* Al2Ag3Cu3Ni2 in Pm: PBEsol+SOC net spin moment 0.04 μB per atom
* ScY3O6 in R-3, Hf(Y) defect, 1-in-12 replacement: rMS-RPBEl total magnetization of the cell 1 μ_B, maximum site-projected spin moment 0.203 μ_B
* AgCu3P4Se4 in Pm: r²SCAN-L electronic DOS in a window of about ±0.4 eV centered on the Fermi energy 0.193 states/eV per atom
* SrBa3Se3Te in Immm: HSE06 computed VBM–CBM gap 2.70 eV